| compound | symmetry | system | experiment | functional | remark | result |
|---|---|---|---|---|---|---|
| CuSc₃SiS₇ | P6₃, No. 173 | - | - | HSE | - | calculated minimum direct band gap 2.56 eV |
| ordered Cs₁.₅K₀.₅LiGaF₆ | P-4m2, No. 115 | - | - | HSE | - | calculated electronic band gap 8.37 eV |
| Na₂TiO₃ | P2₁/c, No. 14 | gap: G0W0 | - | the Bethe-Salpeter equation (on r2SCAN's bands) | - | BSE-calculated electron–hole binding energy of the lowest-lying spin-singlet exciton 1.972 eV; energy of the first bright exciton relative to the lowest singlet exciton 0.000 meV; energy difference ΔE between the first non-dark singlet state and the lowest singlet state 0.000 meV; total oscillator strength of the first bright excitonic transition 0.12 per nm³; oscillator strength f of the lowest-energy bright exciton, maximized over light polarization 0.4 per nm³; ΔE_ST 61.0 meV |
| matlockite lead fluorochloride | - | window: 120 400 | - | GGA-PBEsol | - | dominant Raman peak position (120–400 cm⁻¹ window) 159 cm^-1; Raman efficiency of the most intense line between 120 and 400 cm⁻¹ 246.1 10⁻⁹ per cm and steradian; Raman efficiency summed over all non-longitudinal modes between 120 and 400 cm⁻¹ 529.2 10⁻⁹ per cm and steradian; area of the dominant Raman band in the 120–400 cm⁻¹ window normalised to the whole-spectrum area 40 %; highest Γ-point phonon frequency without LO–TO splitting 287 cm^-1 |
| In₉Ta₄F₂₄ | P-3, No. 147 | without spin polarization | - | r2SCAN+rVV10 | - | formation energy per atom -2.66 eV atom⁻¹ |
| hafnyl fluoride (HfOF₂) | R-3m, No. 166 | - | - | r²SCAN | without LO-TO splitting | top zone-centre optical mode 772 cm^-1 |
| Pt₂BiSb | P-6m2, No. 187 | - | - | r²SCAN | - | formation energy per atom -0.34 eV atom⁻¹ |
| elpasolite cesium lithium lanthanum chloride | - | - | - | r2SCAN+rVV10 | - | frequency of the lowest-lying optic mode at the zone centre 29 cm^-1; highest zone-centre vibrational frequency including the LO shift 295 cm^-1; mean polar phonon frequency 86 cm^-1 |
| Rb₃LuGe₃O₉ | Pna2₁, No. 33 | - | - | r²SCAN | - | magnetic moment 0.00 μ_B/atom |
| half-Heusler TiRuSb | F-43m | - | - | r2SCAN+rVV10 | - | density ρ 7.89 g/cc; E_coh 5.33 eV atom⁻¹; electronic density of states at the Fermi level N(E_F) 1.004 per eV per atom |
| Li₂BeSe₂ | Ibam, No. 72 | - | - | r2SCAN, of the electrons alone | - | birefringence magnitude 0.102; refractive index 2.121 |
| NaAgTa2O6 | R3 | - | - | r²SCAN | - | magnetic moment 0.00 μ_B/atom |
| K2Na2Se3S3 | P1 | - | - | r2SCAN+rVV10 | - | average volume per atom 25.0 A^3/atom |
| Zn₄P₅I | I-4, No. 82 | - | - | HSE | - | calculated minimum direct band gap 2.73 eV |
| CaRhP | Pnma | - | - | BEEF-vdW | - | average volume per atom 17.8 A^3/atom |
| MgBe₂N₂ | P-3m1, No. 164 | - | - | HSE | - | calculated minimum direct band gap 6.55 eV |
| beta-platinum diiodide | P2₁/c, No. 14 | - | - | r2SCAN+D4 | - | average volume per atom 33.2 A^3/atom |
| LiBeN | P2₁/c, No. 14 | - | - | r²SCAN | - | calculated electronic band gap 3.34 eV |
| Mg₂HgZn₃ | P6₃/mmc, No. 194 | - | - | r²SCAN | - | magnetic moment 0.00 μ_B/atom |
| rock-salt strontium monotelluride | - | - | refractive index = 2.408 (at 589 nm) | HSE06, on the structure from r2SCAN+rVV10, of the electrons alone, at long wavelengths | - | HSE06 birefringence 0.000; refractive index n (HSE06) 2.306 |
| TeSeO₄ | Cmc2₁, No. 36 | - | - | r2SCAN+rVV10 | - | magnetic moment 0.00 μ_B/atom |
| Sm₂ZnGe₂ | P4/mbm, No. 127 | - | - | r²SCAN | - | average volume per atom 22.4 A^3/atom |
| KAgTe | P4/nmm, No. 129 | - | - | an optimally tuned hybrid with spin-orbit coupling | - | calculated electronic band gap 1.96 eV |
| NaSbTe2 | R-3m | temperature: 300, doping: 21 | - | r2SCAN's bands with HSE06's correction to the gap (with spin-orbit coupling) | - | calculated CBM − VBM energy difference with spin-orbit interaction (negative for overlap) 0.99 eV |